Crystal  Symmetry  Theory  Volume per atom [A^3/atom]
CuAgZnSnS4  P21  DFT-PBEsol  20.9
rhombohedral GaNiO₆Sn₂  R3  PET-OMat-S (machine-learned potential)  11.9
orthorhombic Al₂GaIr₂PdTa₃  Amm2  DFT-r2SCAN  15.6
monoclinic Al₄CuPt  C2/m  PET-OMAD-S (machine-learned potential)  16.4